Computed values

formula & symmetry & case & theory & remark & surface energy [J/m^2] & observed \\
\hline
BrMgSbSe₂(010) surface & C2/m, No. 12 & 7.9 Å thick layer & r2SCAN meta-GGA & - & 0.36 & - \\
HfZrC & P3m1 & (11-20) surface, 8.2 Å film & DFT-LDA & doubtful: it includes the strain energy of another functional's geometry & 2.57 & - \\
NbRu₃Ti₂(101) surface & P4/mmm, No. 123 & 8.7 Å thick layer & DFT (PBEsol) & - & 2.98 & - \\
CaPd₄Sn₂(101) surface & I4/mcm, No. 140 & 11.6 Å thick layer & DFT (PBEsol) & - & 1.27 & - \\
CSi₇Sn₂(11-20) surface & R3m, No. 160 & 5.8 Å thick layer & r2SCAN meta-GGA & - & 1.23 & - \\
ZrCo4P2 & P42/mnm & (001) surface, 5.2 Å film & DFT (PBEsol) & - & 2.72 & - \\
Au₄Mg₃Y₂(10-10) surface & P-3m1, No. 164 & 16.4 Å thick layer & DFT-LDA & doubtful: it includes the strain energy of another functional's geometry & 1.11 & - \\
AlKO₆Ti₂(010) surface & C2/c, No. 15 & 11.4 Å thick layer & r2SCAN meta-GGA & - & 1.30 & - \\
Sc₆SnZn₅(010) surface & Cmmm, No. 65 & 7.1 Å thick layer & HSEsol & doubtful: it includes the strain energy of another functional's geometry & 1.59 & - \\
Ca₆Mg₂O(111) surface & Fm-3m, No. 225 & 17.5 Å thick layer & mBEEF & doubtful: it includes the strain energy of another functional's geometry & 0.64 & - \\
ordered La₂S₀.₅Se₂.₅(100) surface & Immm, No. 71 & 8.6 Å thick layer & mBEEF & doubtful: it includes the strain energy of another functional's geometry & 0.64 & - \\
Ag₂CaZn₂(100) surface & I4/mmm, No. 139 & 8.3 Å thick layer & r2SCAN+D3(BJ) & doubtful: it includes the strain energy of another functional's geometry & 1.12 & - \\
Co₆FeNi₂(001) surface & Immm, No. 71 & 10.5 Å thick layer & SevenNet-l3i5 (machine-learned potential) & - & 2.13 & - \\
FeSc₅(110) surface & C2/m, No. 12 & 12.2 Å thick layer & MS-PBEl & doubtful: it includes the strain energy of another functional's geometry & 1.65 & - \\
BaPPd(11-20) surface & P6₃/mmc, No. 194 & 4.2 Å thick layer & MACE-MPA-0 (machine-learned potential) & - & 0.79 & - \\
ordered Cd₀.₄Hg₀.₂Zn₀.₄Se(11-20) surface & R3m, No. 160 & 8.3 Å thick layer & SG4 & doubtful: it includes the strain energy of another functional's geometry & 0.23 & - \\
ordered Hf₀.₇₅Zr₀.₂₅C(110) surface & P4/mmm, No. 123 & 6.9 Å thick layer & HSE06 hybrid DFT & doubtful: it includes the strain energy of another functional's geometry & 1.85 & - \\
BiGaPt₂Zr₂(110) surface & I-42d, No. 122 & 4.5 Å thick layer & PET-OMat-S (machine-learned potential) & - & 1.31 & - \\
face-centered cubic zirconium(110) surface & - & 11.0 Å thick layer & DFT (PBEsol) & - & 1.83 & Zr (α (hcp), P63/mmc): mean surface energy = 1.9 J/m² \\
Ga₂RhSr₆(10-10) surface & P-62m, No. 189 & 15.3 Å thick layer & DFT (PBEsol) & - & 0.55 & - \\
AsFe₂Ni(100) surface & I4/mmm, No. 139 & 5.2 Å thick layer & DFT (PBEsol) & - & 1.92 & - \\
CsCl-type LaTl & Pm-3m & (110) surface, 13.9 Å film & DFT (PBEsol) & - & 0.83 & - \\
antifluorite rubidium oxide(110) surface & - & 4.7 Å thick layer & DFT-LDA & - & 0.38 & - \\
CuAlSe2 & P42/m & (101) surface, 16.7 Å film & HSE12 & doubtful: it includes the strain energy of another functional's geometry & 0.38 & - \\
Cu₂FrRbTe₂(010) surface & Cm, No. 8 & 6.5 Å thick layer & r2SCAN+rVV10 & - & 0.42 & - \\
Mg6Ga5Al & Immm & (001) surface, 19.2 Å film & HSE06 hybrid DFT & doubtful: it includes the strain energy of another functional's geometry & 0.70 & - \\
CoMgZr(001) surface & Cmcm, No. 63 & 11.9 Å thick layer & vdW-DF-cx & - & 1.93 & - \\
Ga₃MgNi₄(10-10) surface & R-3m, No. 166 & 4.7 Å thick layer & r2SCAN meta-GGA & doubtful: the cells may differ in a second way, such as a distortion that only some of them made, so their differences needn't come from the stated change & 1.36 & - \\
chalcopyrite BCuSe₂(110) surface & I-42d, No. 122 & 9.3 Å thick layer & WC & doubtful: it includes the strain energy of another functional's geometry & 0.39 & - \\
AgBi₂CuIn₂(110) surface & F222, No. 22 & 4.8 Å thick layer & r2SCAN+SOC & doubtful: it includes the strain energy of another functional's geometry & 0.31 & - \\
AuSc(110) surface & Pm-3m, No. 221 & 14.2 Å thick layer & PET-MAD-S 1.6 (machine-learned potential) & - & 1.25 & - \\
GeSc₅Te₅(100) surface & C2/m, No. 12 & 6.0 Å thick layer & r2SCAN meta-GGA & - & 1.02 & - \\